In-Ga-Zn oxide (amorphous, 1:3:2 metal atomic ratio), O atom (of those within 4 Å) whose 1s level changes most at an O vacancy (charge 0) | r²SCAN ΔSCF (remark: not checked against measurements; a learned potential made the glass; some sites include a lasting rearrangement of the glass) | avg. ΔBE(O 1s) (32 sites, vs. mean O BE of the defect-free film) 0.09 eV | shift in O 1s core-electron binding energy (ΔCEBE) from the O average of the film without defects, minimum of 32 sites -0.82 eV | ΔBE(O 1s) relative to the O mean in the defect-free film (max of 32 sites) 0.90 eV | 1σ spread of the O 1s core-level binding-energy shift over 32 sites 0.42 eV | O 1s XPS binding energy shift from the oxygen average of the defect-free film, mean of the 10 sites coordinated to 2 Ga and 1 Zn 0.01 eV | O 1s XPS binding energy shift from the oxygen average of the defect-free film, mean of the 5 sites coordinated to 1 Ga and 3 Zn -0.22 eV
clean m-HfO2(001), O atom (bonded to C; 3.7 Å above the adsorbate-free surface's top heavy atom) of intact adsorbed Mo(CO)6, surface coverage 0.95 nm⁻² | r²SCAN ΔSCF on r²SCAN+rVV10 geometries (remark: not checked against measurements; the surface is metastable, as it has a lower form; a bond of the surface opens) | core-level O 1s binding-energy shift relative to O bonded to C in gaseous hexacarbonylmolybdenum -0.89 eV | initial-state part of the O 1s shift (relative to O bonded to C in gaseous hexacarbonylmolybdenum) -0.04 eV | final-state (screening) part of the O 1s shift (relative to O bonded to C in gaseous hexacarbonylmolybdenum) -0.85 eV
Si0.75Ge0.25(110)/SiO2 heterostructure with the Si0.75Ge0.25 epitaxially strained to Si, added O atom (bonded to 1 H at 0.97 Å and 1 Si at 1.60 Å with an angle of 120°; 4.8 Å into the amorphous SiO2 from the interface) at a Si dangling bond (backed by three O) with added OH (charge 0; 4.5 Å into the amorphous SiO2 from the interface) in a stack | r²SCAN ΔSCF on HSE06 geometries (remark: atoms' shifts narrowly missed their lab check; one small model of the interface) | O 1s core-electron binding energy shift (ΔCEBE), zeroed at the interior average of the amorphous SiO2 film without the defect -0.38 eV
amorphous ternary oxide containing gallium and zinc in a mole ratio of 2 to 1, O atom (neighbours Ga at 1.85 Å (which has 4 O), Ga at 1.87 Å (4 O), Ga at 1.97 Å (5 O)) (the higher in initial-state shift of 2 such), quenched, defect-free, sample ID 3 | r²SCAN ΔSCF (remark: not checked against measurements; a learned potential made the glass) | ΔBE(O 1s) relative to the O mean in the defect-free film 0.72 eV
In-Ga-Zn oxide (amorphous, 1:4:1 metal atomic ratio), O atom (of a hydroxyl; neighbours Zn at 1.99 Å (which has 4 O), Ga at 2.04 Å (5 O), Zn at 2.17 Å (4 O); H at 0.983 Å; 0.98 Å from the defect) at an O vacancy holding two H (charge +2; as one H on metal and a hydroxyl; the missing O was bonded to 1 In, 1 Ga and 1 Zn; nearest metals Ga at 2.1 Å, Zn at 2.2 Å, In at 2.7 Å, Ga at 2.8 Å and Zn at 3.1 Å) | HSE06 ΔSCF on r²SCAN geometries (remark: a learned potential made the glass; without the cell's charged background, about 0.2 eV higher per unit of positive charge) | ΔBE(O 1s) relative to the O mean in the defect-free film 1.78 eV
HfSiO4 (space group I41/amd, tetragonal), Si–Al complex (Si_Hf–Al_Si), charge -1, atom: O with 1 Al at 1.74 Å and 2 Hf at 2.03 to 2.20 Å, 1.7 Å from the defect | HSE06 ΔSCF on r²SCAN geometries (remark: such values missed their lab check) | O 1s core-level binding energy shift from the defect-free crystal -1.27 eV
a-Ga2O3, hydroxyl's O at interstitial H (charge -1; with two electrons trapped on metals) | LAK ΔSCF on r²SCAN geometries (remark: a learned potential made the glass; without the cell's charged background, about 0.2 eV higher per unit of positive charge; some sites may ionize in a larger cell; most sites include a lasting rearrangement of the glass) | avg. ΔBE(O 1s) (34 sites, vs. mean O BE of the defect-free film) 0.82 eV | shift in O 1s core-electron binding energy (ΔCEBE) from the O average of the film without defects, minimum of 34 sites -0.07 eV | ΔBE(O 1s) relative to the O mean in the defect-free film (max of 34 sites) 2.06 eV | ΔEB(O 1s) relative to the O average in the defect-free film (mean of the 29 sites coordinated to 2 Ga) 0.88 eV | ΔEB(O 1s) relative to the O average in the defect-free film (mean of the 3 sites coordinated to 3 Ga) 0.61 eV
hydroxylated wurtzite ZnO(0001), with 5.6 bridging OH per nm², O atom (in C4H13N2OSn; bonded to H and Sn, and to Zn of the surface; donating an H bond to O) of the adsorbed product of the step O-Sn(NMe2)3* + H2O → O-Sn(NMe2)2(OH)* + HNMe2 (earlier: Sn(NMe2)4 binds at O-H and loses NMe2 as HNMe2), coverage 0.92 per nm² | r²SCAN ΔSCF on r²SCAN+rVV10 geometries (remark: not checked against measurements; the slab has an unscreened polarization field; the product may have lower forms) | ΔBE(O 1s) vs. gas-phase H2O (reference O bonded to 2 H) -5.68 eV | O 1s initial-state shift vs. O bound to 2 H in H2O(g) -2.04 eV | screening term in ΔEB(O 1s) relative to O bound to 2 H in H2O(g) -3.64 eV
amorphous ternary oxide containing indium and zinc in a mole ratio of 1 to 3, O atom (neighbours Zn at 1.86 Å (which has 3 O), Zn at 1.95 Å (4 O), Zn at 2.02 Å (4 O), Zn at 2.12 Å (5 O); 2.69 Å from the defect) at an O vacancy (charge +2; the missing O was bonded to 1 In and 3 Zn; nearest metals Zn at 2.2 Å, Zn at 2.4 Å, Zn at 2.4 Å, In at 2.6 Å and Zn at 3.1 Å) | r²SCAN ΔSCF (remark: not checked against measurements; a learned potential made the glass; without the cell's charged background, about 0.2 eV higher per unit of positive charge) | ΔBE(O 1s) relative to the O mean in the defect-free film 0.12 eV
amorphous ternary oxide containing indium and gallium in a mole ratio of 1 to 5, O atom (neighbours Ga at 1.84 Å (which has 4 O), Ga at 1.88 Å (4 O), In at 2.26 Å (6 O); 3.8 Å from the defect) at an O vacancy holding one H (charge +1; as H on metal; the missing O was bonded to 3 Ga; nearest metals Ga at 1.5 Å, Ga at 1.9 Å, Ga at 3.4 Å, Ga at 3.6 Å and Ga at 3.6 Å) | r²SCAN ΔSCF (remark: not checked against measurements; a learned potential made the glass; includes a lasting rearrangement of the glass; without the cell's charged background, about 0.2 eV higher per unit of positive charge) | ΔBE(O 1s) relative to the O mean in the defect-free film 0.26 eV
cubic Y2O3 (space group Ia-3), Hf on Y's site next to Zr on Y's site, charge 0, on the Y site with 6 O at 2.25 to 2.33 Å, atom: O with 1 Hf at 2.02 Å and 2 Y at 2.24 to 2.31 Å, 2.0 Å from the defect | HSE06 ΔSCF on r²SCAN geometries (remark: such values missed their lab check) | O 1s core-level binding energy shift from the defect-free crystal -0.17 eV
amorphous ternary oxide containing indium and gallium in a mole ratio of 2 to 1, O atom (neighbours Ga at 2.07 Å (which has 5 O), In at 2.15 Å (6 O), In at 2.23 Å (5 O), In at 2.30 Å (6 O)), quenched, defect-free, sample ID 5 | LAK ΔSCF on r²SCAN geometries (remark: not checked against measurements; a learned potential made the glass) | ΔBE(O 1s) relative to the O mean in the defect-free film 0.20 eV